Computed values

| compound | case | theory | remark | integrated molar absorption coefficient summed over their IR stretching bands (after the step, field normal to the surface) [km/mol] |
|---|---|---|---|---|
| hydroxylated alpha-Al₂O₃ (0001) carrying 15.3 × 10¹⁴ bridging OH/cm² | those unreacted O-H bonds that were held in place (17 per cell) around the step O-HfCl3* + H2O → O-HfCl2(OH)* + HCl (earlier: HfCl4 binds at O-H and loses Cl as HCl), in-plane cell area of 1.4 nm² | finite-field PBEsol | not checked against measurements; the product may have lower forms; each bond is taken as a local mode | 289 |
| β-Si₃N₄(0001) functionalized with NH₂ at 6.0/nm² and NH at 6.0/nm² | those unreacted N-H bonds that were held in place (23 per cell) around the step N-Hf(NH2)(NEtMe)2* + NH3 → N-Hf(NH2)2(NEtMe)* + HNEtMe (earlier: Hf(NEtMe)4 binds at N-H and loses NEtMe as HNEtMe, then NH3 replaces the grafted group's NEtMe with NH2, releasing HNEtMe), in-plane cell area of 1.5 nm² | finite-field PBEsol | not checked against measurements; the product may have lower forms; each bond is taken as a local mode | 302 |